First-principles data

At the DFT-PBE level, tetragonal strontium nickel arsenide SrNi₂As₂ (P4/nmm, tetragonal) shows a ρ of 6.665 g/cm^3, an avg. NN distance rNN of 2.599 Å, a cell parameter a of 4.265 Å, a c-axis length of 9.722 Å and an average Ni-site bond length (first coordination sphere) of 2.447 Å.
At the DFT-PBEsol level, La2Al3In (Pmm2) shows a ρ of 5.394 g/cm^3, an avg. NN distance rNN of 2.879 Å, a cell parameter a of 3.798 Å, a b of 4.702 Å, a c-axis length of 8.162 Å and an average of the 3 shortest interatomic distances from the In site of 2.755 Å.